DFT results

vacuum-separated ZrO2 (111) slab containing 3 cation planes and constructed from the nonpolar orthorhombic structure (space group Pbcn), indexed with a = 5.0 Å, b = 5.6 Å, c = 5.2 Å, no adsorbates by one-shot HSE06 on r²SCAN+rVV10 orbitals and geometries (remark: not checked against measurements; the Pbcn crystal isn't quite a minimum; it may have no barrier to the lower form; only metastable) → γ_surf (mean of both faces) 1.4 J m⁻², energy measured from that of the bulk P21/c monoclinic structure 794.0 meV per cation